[r²SCAN+D3(BJ)-ATM] Be2ZnCdSe4 (Pm): static permittivity = 8.9
[PBEsol] ordered RbKAgAs0.5P0.5 (Pm, no. 6) (remark: doubtful): static permittivity = 11.8